First-principles data

substitutional Li on the Nb site in amorphous NbN, mean over sites by PBEsol on r2SCAN geometries (remark: not checked against measurements; a learned potential made the glass; some hops end in hardly any well; only 2 sites gave a value; sites were chosen for an easy hop of the host's atom) -> barrier to hop into a neighbouring Nb vacancy 0.41 eV, activation energy of the vacancy hop relative to Nb's own (barrier difference less binding) -1.91 eV